We ran AMSET without the carriers' screening of phonons (r²SCAN's bands fitted to HSE06's, with spin-orbit coupling) on MgZn4S5 [I-4] (temperature: 600, bands: hse06, carriers: electrons, doping: 19) and found that its AMSET thermopower at n = 10¹⁹ cm⁻³ and T = 600 K is -197 μV/K, its AMSET-calculated power factor (PF) at 600 K, maximised over electron concentration is 3.5 μW/(cm K²), its AMSET power factor at 600 K and optimal electron doping along the most favourable axis is 3.5 μW/(cm K²), its AMSET n-type PF_best/PF_worst at 600 K and the optimal doping for the best axis is 1.0 and its peak n-type ZT at 600 K with an assumed lattice thermal conductivity is 0.18.
We ran HSE06 with spin-orbit coupling on chalcopyrite ZnSiAs2 [I-42d] (donors: 5, acceptors: 5, bias: 0.6) and found that its calculated excess of the smallest direct bandgap over the fundamental bandgap is 0.00 eV and its n-side electron DOS mass is 0.68 m0.